Simulation summary

Crystal & Symmetry & Case & Method & Remark & Result \\
\hline
L12 MnNi3 & Pm-3m, No. 221 & Cd incorporated on the Mn sublattice, site fraction 1/8 & PBEsol & - & density of states within about 0.4 eV of the Fermi level 1.192 states/eV per atom; spin polarisation near the Fermi level 11.58 %; net spin moment of the cell 33.22 μB; largest spin moment on one atom 3.118 μB \\
YAgW2O8 & C2/m, No. 12 & neutral W vacancy defect (6-fold site), simulation box of 24 atoms & r²SCAN+rVV10 & doubtful & calculated widest gap near the Fermi level 1.611 eV \\